| formula | case | method | remark | reaction energy for Si doping from alpha-cristobalite, expelling monoclinic-phase ZrO₂ [eV per Si] |
|---|---|---|---|---|
| a free-standing (001) film of 6 cation layers cut from monoclinic (P21/c) ZrO2 | 2×1 cell, bare, doped with 1 Si for Zr per 54 Å² cell, dopants in the middle layers | one-shot HSE06 on r2SCAN+rVV10 orbitals and geometries | not checked against measurements; the doped film is only metastable | 1.557 |